Simulation summary

## (2×1)-reconstructed Si0.5Ge0.5(100) surface with every dimer atom capped by a single H, recoil ejection of Ge from the surface, Ge kicked along the outward surface normal with 11.21 eV, bonded by 3 Ge-Ge and 1 Ge-Si bonds, 2.66 Å beneath the topmost atom, 1.22 nm² supercell, T = 0 K, single trajectory
r²SCAN molecular dynamics results
force pulling the Ge back (at 87.49 fs): 1.71 eV/Å
force pulling the Ge back (at 102.89 fs): 1.81 eV/Å
force pulling the Ge back (at 124.89 fs): 1.43 eV/Å
force pulling the Ge back (at 149.09 fs): 1.16 eV/Å
force pulling the Ge back (at 177.69 fs): 0.72 eV/Å
force pulling the Ge back (at 217.29 fs): 0.30 eV/Å